Computed values

Crystal; Space group; Case; Theory; Excess of the least direct gap over the band gap in PBE-1/2 on As 4p [eV]
Zn₄TlAs₃; P4/mmm, tetragonal; shells: As 4p; PBE-1/2 on As 4p; 0.27